InTiCN [P4/mmm] by SevenNet-0 (machine-learned potential) (remark: doubtful: it relaxed to a cell whose proportions differ from the given one's by over 8%) -> formation energy -0.1 eV per atom
Er2Fe2AlSi4 [Cmce] by DFT-PBE -> formation energy -0.5 eV per atom
Cs4CrPtF12 [R-3m] by DFT-r2SCAN (remark: doubtful: it includes the strain energy of another functional's geometry) -> formation energy -2.7 eV per atom
Nb3Se2S4, two-dimensional (2D) nanosheet by DFT-r2SCAN (remark: doubtful: it includes the strain energy of another functional's geometry) -> formation energy -1.1 eV per atom
Hf2ZrNbO8 [P-4m2] by DFT (LDA) (remark: doubtful: it includes the strain energy of another functional's geometry) -> formation energy -3.6 eV per atom
AgGa4 [P-6m2] by DFT-r2SCAN (remark: doubtful: it includes the strain energy of another functional's geometry) -> formation energy 0.1 eV per atom
Ag2NiSn [F-43m] by DFT-PBE (remark: doubtful: it includes the strain energy of another functional's geometry) -> formation energy 0.1 eV per atom
ZrTiS4 [P21/m] by PW91 (remark: doubtful: it includes the strain energy of another functional's geometry) -> formation energy -1.4 eV per atom
Zr2GeSiO8 [Cmm2] by DFT (LDA) (remark: doubtful: it includes the strain energy of another functional's geometry) -> formation energy -3.0 eV per atom
Li2VF6 [P-3m1] by PBE+D3(BJ) -> formation energy -2.8 eV per atom
B2 MgTl [Pm-3m] by DFT-PBE -> formation energy 0.0 eV per atom; vs measured: formation enthalpy = -12 kcal/mol (298 K)
galena (lead sulfide) [Fm-3m] by optB88-vdW -> formation energy -0.8 eV per atom; vs measured: formation enthalpy = -100.4 kJ/mol (298 K)
Li2Ag4O3 [P-3m1] by MACE-MPA-0 (machine-learned potential) (remark: doubtful: it includes the strain energy of another functional's geometry) -> formation energy -0.5 eV per atom
LiCr2Ga3O8 [R3m] by PBE+U -> formation energy -2.2 eV per atom
SnZn2O3 [P3m1] by DFT-PBE -> formation energy -1.2 eV per atom
P3Sb [Pm] by PET-OMat-S (machine-learned potential) (remark: doubtful: it relaxed to a cell whose proportions differ from the given one's by over 8%) -> formation energy 0.1 eV per atom